First-principles data

formula  system  method  remark  ferroelectric switching energy barrier [meV per formula unit]  reaction energy of polarization switching, E_final − E_initial, without dopant rearrangement [meV per formula unit]  c-axis spontaneous polarization, half the polarization change on switching [μC cm⁻²]
HfO₂ (polar orthorhombic Pca2₁) doped with Ba on 3.12% of the cation sublattice and charge-balanced by vacancies on 1.56% of O sites  ε = -2% (biaxial), (001) film, Hf₃₁BaO₆₃ SQS supercell, uniform P reversal along the tetragonal-mediated path  LDA  not checked against measurements; the tetragonal structure is distorted  90.8  57.1  55.5